{"compound": "Si0.5Ge0.5(100)-(2×1), with one H on each dimer atom", "system": "reaction Si-H* + SiH2(NEt2)2 → Si-SiH2(NEt2)* + HNEt2 (ligand exchange on a hydrogen-ended surface), 1.22 nm² cell", "method": "HSE06-D3(BJ)//r2SCAN+rVV10", "remark": "not checked against measurements; a higher saddle may lie on the way; a lower path may exist; one random arrangement of the alloy; the by-product is still bonded; the saddle covers only part of the step", "activation energy of the reverse reaction starting from the adsorbed products [eV]": 0.37}
{"compound": "single interstitial Ag atom in a-In2O3", "system": "charge state +2, averaged over cells", "method": "r2SCAN+rVV10 on r2SCAN geometries", "remark": "not checked against measurements; a learned potential made the glass; charge or spin leaves the guest in some cells", "Em (10 Å, from lowest-energy site) [eV]": 2.63}
{"compound": "Hf0.5Zr0.5O2 in the tetragonal P42/nmc structure with Al replacing 12.5% of the cations, charge-balanced by vacancies on 3.12% of the O sites", "system": "in-plane lattice fixed to the polar phase's (001) plane at -2% biaxial strain, most stable orientation of this phase, one Hf14Zr14Al4O62 special quasirandom structure", "method": "r2SCAN+rVV10", "remark": "this method missed its lab check; the tetragonal cell is distorted, and is tetragonal only on average", "excess energy over the monoclinic thin film [meV per formula unit]": 8.9}
{"compound": "Si(001)/SiO2 interface, model 3", "system": "Si dangling bond (backed by three Si, a centre of the Pb family) near the interface, 0.9 Å into the Si from interface 1, total charge 0, reaction: Si-H + H′2 → Si-H′ + HH′", "method": "HISS", "remark": "one path at one site in one model; the same calculation in HSE06 missed its lab check", "IS energy vs. isolated neutral passivated site + H2(g) [eV]": 0.11, "relative energy of the transition structure (zero: neutral passivated defect alone + gaseous H2) [eV]": 2.89, "relative energy of the final state (zero = neutral passivated site alone + H2 gas) [eV]": 0.23}
{"compound": "H3PO4-promoted aqueous hydrolysis of the B–O bond in the borosilicate glass model cluster BF2–OSi(OH)3", "system": "3 extra explicit H2O, [etchant] = 1 M, associative pathway", "method": "LC-ωPBE-D3(BJ)/SMD//B3LYP-D4", "remark": "this method missed its lab check; a deeper minimum may come first, from which it would be higher", "Gibbs free energy of activation ΔG‡ at 25 °C for the greatest climb from the reactants or any previously reached minimum [kJ/mol]": 50.6, "decadic logarithm of the Eyring–Polanyi rate per bond in s⁻¹ at 25 °C with etchant at 1 mol dm⁻³": 3.9}
{"compound": "amorphous In-Ga-Zn-O (In:Ga:Zn = 2:3:1)", "system": "Zn atom (bonded to 4 O at 1.96 to 2.08 Å), melt-quench model no. 6, without defects", "method": "HSE06 on r2SCAN geometries", "remark": "such values missed their lab check; a learned potential made the glass", "C_Q(⁶⁷Zn) [MHz]": -19.7}
{"compound": "tetragonal SrTiO3", "system": "W_{Ti}, charge +1, spin 1/2, about C1 symmetry, nucleus: O with 1 W at 1.94 Å, 1 Ti at 2.03 Å and 2 Sr at 2.73 to 2.77 Å, 1.94 Å from the atom with the most spin", "method": "hybrid DFT (HSE06)", "remark": "some of the distortion may be the host's own", "¹⁷O A-tensor eigenvalue of smallest magnitude [MHz]": 5.75, "¹⁷O principal hyperfine coupling constant (middle by magnitude) [MHz]": 6.73, "oxygen-17 hyperfine interaction tensor eigenvalue farthest from zero [MHz]": -8.47, "core contribution to the ¹⁷O Fermi contact term [MHz]": 2.62}
{"compound": "In-Zn-O in the amorphous phase (In:Zn at. ratio 1:1)", "system": "O atom (neighbours Zn at 1.92 Å (which has 4 O), In at 2.16 Å (6 O), In at 2.26 Å (5 O), In at 2.28 Å (6 O)), melt-quench model no. 7, without defects, 1 eV smearing, energy calibration from the experimental ZnO peak position", "method": "LAK with a full core hole on r2SCAN geometries", "remark": "such values missed their lab check; a learned potential made the glass", "leading-edge position of the O K-edge XAS at σ_abs = 0.25 Mb [eV]": 531.62, "centre of gravity of the oxygen K-edge X-ray absorption spectrum over 528–548 eV [eV]": 538.38, "energy of the 1st of 3 peaks in the oxygen K-edge X-ray absorption spectrum [eV]": 533.6, "energy of the 2nd of 3 maxima in the oxygen K-edge X-ray absorption spectrum [eV]": 539.9, "photon energy at the 3rd of 3 O K-edge absorption maxima [eV]": 544.9}
{"compound": "MoS2 (6 layers, AbA CaC AbA CaC AbA BcB)", "system": "stacking sequence read from the bottom up, capital letters denote anions", "method": "HSE06 on r2SCAN+rVV10 geometries", "remark": "not checked against measurements", "calculated bandgap [eV]": 1.5}
{"compound": "MgZnO2", "space_group": "Pmc21", "system": "Ta on Mg's site, an ordered alloy", "method": "DD-RSH-CAM", "ZPL for capture of a valence-band hole (initial charge state +2) [eV]": 4.33, "Franck-Condon shift dFC for capture of a hole by a center of charge +2 [eV]": 1.43, "mean phonon energy of the q → q + 1 hole-capture transition with q = +2 [meV]": 78, "Huang–Rhys factor S (lower bound, hole capture, q = +2)": 18.2, "classical barrier for nonradiative hole capture in charge state +2 [eV]": 1.47, "free-to-bound emission peak (radiative hole capture, initial q = +2) [eV]": 2.90}
{"compound": "amorphous In-Ga-Zn-O (In:Ga:Zn = 1:1:2)", "system": "In atom (bonded to 5 O; to 6 O without the defect; 2.39 Å from the defect) at an O vacancy (charge +2; the missing O was bonded to 1 In and 2 Ga; nearest metals Ga at 1.8 Å, In at 2.4 Å, Ga at 2.7 Å, Ga at 3.2 Å and In at 3.6 Å)", "method": "HSE06 on r2SCAN geometries", "remark": "such values missed their lab check, which had only other elements; a learned potential made the glass", "QCC C_Q for In-115 [MHz]": -216}
{"compound": "Mo3Si", "space_group": "Pm-3n, No. 223", "system": "V dissolved, chemical-potential range limited by precipitation of the pure elements or by vacancies forming spontaneously, without other compounds as competing phases", "method": "optB86b-vdW on r2SCAN geometries", "remark": "the same calculation in r2SCAN missed its lab check", "activation energy for Mo-vacancy-mediated diffusion at equilibrium under Mo-rich conditions, referenced to the most stable site [eV]": 5.03, "activation energy for Mo-vacancy-mediated diffusion at equilibrium under Si-rich conditions, referenced to the most stable site [eV]": 4.62}